PBE+D3(BJ) gives VSe2 (space group P-3m1) (remark: doubtful) a net moment of 0.11 μB/atom.